Formula & Symmetry & Functional & Calculated bandgap energy [eV] \\
\hline
C18H13BrO2S & P21 & HSE06 & 2.7 \\